Computed values

CaSn2O5 (P-1), neutral Sn vacancy, site 2i at 0.37 0.74 0.76, Sn-rich; DFT-r2SCAN; formation energy 8.9 eV